hexagonal Cu1 Li2 P1 in P63/mmc by r2SCAN (remark: metallic, and in good metals electrons carry most of the heat) → Pugh's ductility index (B/G) 1.30, vl 6.23 km s⁻¹, shear-wave speed cs 3.84 km s⁻¹, average sound velocity 4.24 km s⁻¹, Debye temperature 532 K, minimum lattice thermal conductivity κ_min 1.4 W m⁻¹ K⁻¹
hexagonal In1 Nd1 Ni1 in P-62m by r2SCAN (remark: metallic, and in good metals electrons carry most of the heat) → Pugh's ductility index (B/G) 3.05, vl 3.84 km s⁻¹, shear-wave speed cs 1.83 km s⁻¹, average sound velocity 2.06 km s⁻¹, Debye temperature 221 K, minimum lattice thermal conductivity κ_min 0.54 W m⁻¹ K⁻¹
Au2SiS3 in Cmc21 by r2SCAN+rVV10 → Pugh's ductility index (B/G) 1.93, vl 2.70 km s⁻¹, shear-wave speed cs 1.49 km s⁻¹, average sound velocity 1.66 km s⁻¹, Debye temperature 176 K, minimum lattice thermal conductivity κ_min 0.40 W m⁻¹ K⁻¹
triclinic Al1 Cr1 Gd3 S7 in P1 by r2SCAN → Pugh's ductility index (B/G) 1.91, vl 4.63 km s⁻¹, shear-wave speed cs 2.57 km s⁻¹, average sound velocity 2.86 km s⁻¹, Debye temperature 309 K, minimum lattice thermal conductivity κ_min 0.71 W m⁻¹ K⁻¹
Hf2IrGa in P21/m by r2SCAN (remark: metallic, and in good metals electrons carry most of the heat) → Pugh's ductility index (B/G) 2.16, vl 4.22 km s⁻¹, shear-wave speed cs 2.25 km s⁻¹, average sound velocity 2.52 km s⁻¹, Debye temperature 283 K, minimum lattice thermal conductivity κ_min 0.69 W m⁻¹ K⁻¹
tetragonal Pd1 Zn8 in I4/mmm by r2SCAN (remark: metallic, and in good metals electrons carry most of the heat) → Pugh's ductility index (B/G) 2.99, vl 4.41 km s⁻¹, shear-wave speed cs 2.12 km s⁻¹, average sound velocity 2.38 km s⁻¹, Debye temperature 295 K, minimum lattice thermal conductivity κ_min 0.83 W m⁻¹ K⁻¹
MgRu3B4 in Cmcm by r2SCAN (remark: metallic, and in good metals electrons carry most of the heat) → Pugh's ductility index (B/G) 1.79, vl 7.72 km s⁻¹, shear-wave speed cs 4.37 km s⁻¹, average sound velocity 4.86 km s⁻¹, Debye temperature 665 K, minimum lattice thermal conductivity κ_min 1.9 W m⁻¹ K⁻¹
Ba3Sr3Mg2 in Immm by r2SCAN (remark: metallic, and in good metals electrons carry most of the heat) → Pugh's ductility index (B/G) 1.48, vl 2.84 km s⁻¹, shear-wave speed cs 1.69 km s⁻¹, average sound velocity 1.88 km s⁻¹, Debye temperature 151 K, minimum lattice thermal conductivity κ_min 0.25 W m⁻¹ K⁻¹
tetragonal Ba9 Ge4 O1 in I4/m by r2SCAN → Pugh's ductility index (B/G) 1.74, vl 3.07 km s⁻¹, shear-wave speed cs 1.75 km s⁻¹, average sound velocity 1.94 km s⁻¹, Debye temperature 175 K, minimum lattice thermal conductivity κ_min 0.33 W m⁻¹ K⁻¹
monoclinic Er3 Nd1 S6 in P21/m by r2SCAN → Pugh's ductility index (B/G) 2.08, vl 4.67 km s⁻¹, shear-wave speed cs 2.53 km s⁻¹, average sound velocity 2.82 km s⁻¹, Debye temperature 295 K, minimum lattice thermal conductivity κ_min 0.67 W m⁻¹ K⁻¹
tetragonal Mo1 Rh3 V2 in P4/mmm by r2SCAN (remark: metallic, and in good metals electrons carry most of the heat) → Pugh's ductility index (B/G) 2.28, vl 6.43 km s⁻¹, shear-wave speed cs 3.38 km s⁻¹, average sound velocity 3.78 km s⁻¹, Debye temperature 470 K, minimum lattice thermal conductivity κ_min 1.3 W m⁻¹ K⁻¹
ReBe22 in Fd-3m by r2SCAN (remark: metallic, and in good metals electrons carry most of the heat) → Pugh's ductility index (B/G) 0.86, vl 10.3 km s⁻¹, shear-wave speed cs 6.96 km s⁻¹, average sound velocity 7.60 km s⁻¹, Debye temperature 1120 K, minimum lattice thermal conductivity κ_min 3.3 W m⁻¹ K⁻¹
Fe2Ni6Rh in C2/m by r2SCAN (remark: metallic, and in good metals electrons carry most of the heat) → Pugh's ductility index (B/G) 2.24, vl 6.08 km s⁻¹, shear-wave speed cs 3.22 km s⁻¹, average sound velocity 3.60 km s⁻¹, Debye temperature 477 K, minimum lattice thermal conductivity κ_min 1.4 W m⁻¹ K⁻¹
ZnCrSiO5 in P-1 by r2SCAN+U → Pugh's ductility index (B/G) 1.94, vl 7.29 km s⁻¹, shear-wave speed cs 4.03 km s⁻¹, average sound velocity 4.49 km s⁻¹, Debye temperature 607 K, minimum lattice thermal conductivity κ_min 1.8 W m⁻¹ K⁻¹
hexagonal Mg2 Pd3 Sr1 in P6/mmm by r2SCAN (remark: metallic, and in good metals electrons carry most of the heat) → Pugh's ductility index (B/G) 2.09, vl 4.45 km s⁻¹, shear-wave speed cs 2.40 km s⁻¹, average sound velocity 2.68 km s⁻¹, Debye temperature 294 K, minimum lattice thermal conductivity κ_min 0.70 W m⁻¹ K⁻¹
CaLaCrMoO6 in Pc by r2SCAN+U → Pugh's ductility index (B/G) 2.20, vl 7.13 km s⁻¹, shear-wave speed cs 3.80 km s⁻¹, average sound velocity 4.24 km s⁻¹, Debye temperature 552 K, minimum lattice thermal conductivity κ_min 1.6 W m⁻¹ K⁻¹
orthorhombic C8H8Cl2N4Zn in Ccce by r2SCAN+rVV10 → Pugh's ductility index (B/G) 1.96, vl 4.37 km s⁻¹, shear-wave speed cs 2.41 km s⁻¹, average sound velocity 2.68 km s⁻¹, Debye temperature 353 K, minimum lattice thermal conductivity κ_min 1.0 W m⁻¹ K⁻¹
orthorhombic Cu2 Ga1 S3 in Imm2 by r2SCAN (remark: metallic, and in good metals electrons carry most of the heat) → Pugh's ductility index (B/G) 2.68, vl 5.37 km s⁻¹, shear-wave speed cs 2.68 km s⁻¹, average sound velocity 3.01 km s⁻¹, Debye temperature 341 K, minimum lattice thermal conductivity κ_min 0.86 W m⁻¹ K⁻¹
tetragonal Al1 Ge1 Ni6 in P4/mmm by r2SCAN (remark: metallic, and in good metals electrons carry most of the heat) → Pugh's ductility index (B/G) 2.00, vl 6.39 km s⁻¹, shear-wave speed cs 3.50 km s⁻¹, average sound velocity 3.90 km s⁻¹, Debye temperature 522 K, minimum lattice thermal conductivity κ_min 1.5 W m⁻¹ K⁻¹
rhombohedral Ag6 F12 Sb1 in R-3 by r2SCAN (remark: metallic, and in good metals electrons carry most of the heat) → Pugh's ductility index (B/G) 10.3, vl 3.06 km s⁻¹, shear-wave speed cs 0.90 km s⁻¹, average sound velocity 1.02 km s⁻¹, Debye temperature 122 K, minimum lattice thermal conductivity κ_min 0.43 W m⁻¹ K⁻¹
monoclinic Ga1 Se5 Y5 in C2/m by r2SCAN+rVV10 (remark: metallic, and in good metals electrons carry most of the heat) → Pugh's ductility index (B/G) 1.52, vl 4.72 km s⁻¹, shear-wave speed cs 2.79 km s⁻¹, average sound velocity 3.09 km s⁻¹, Debye temperature 310 K, minimum lattice thermal conductivity κ_min 0.65 W m⁻¹ K⁻¹
tetragonal Co1 Mn3 N4 in I-42m by r2SCAN (remark: metallic, and in good metals electrons carry most of the heat) → Pugh's ductility index (B/G) 3.71, vl 6.40 km s⁻¹, shear-wave speed cs 2.85 km s⁻¹, average sound velocity 3.21 km s⁻¹, Debye temperature 432 K, minimum lattice thermal conductivity κ_min 1.4 W m⁻¹ K⁻¹
Na2SiO2(OH)2·4H2O in P-1 by r2SCAN+rVV10 → Pugh's ductility index (B/G) 3.01, vl 5.56 km s⁻¹, shear-wave speed cs 2.67 km s⁻¹, average sound velocity 3.00 km s⁻¹, Debye temperature 427 K, minimum lattice thermal conductivity κ_min 1.4 W m⁻¹ K⁻¹
cubic Cs2SiF6 (cesium hexafluorosilicate) in Fm-3m by r2SCAN → Pugh's ductility index (B/G) 2.78, vl 2.76 km s⁻¹, shear-wave speed cs 1.36 km s⁻¹, average sound velocity 1.53 km s⁻¹, Debye temperature 169 K, minimum lattice thermal conductivity κ_min 0.42 W m⁻¹ K⁻¹